Simulation summary

Compound	Symmetry	Theory	Mixing energy relative to ZrCo2Al and ScCo2Al in the Pm-3m structure [meV atom⁻¹]	ν_H	Longitudinal acoustic velocity (polycrystalline average) [km/s]	v_t (polycrystal) [km/s]	Debye temperature from elastic constants [K]
Zr3ScCo8Al4	No. 221	MACE-MPA-0 (machine-learned potential)	-21.69	0.320	6.017	3.096	430.9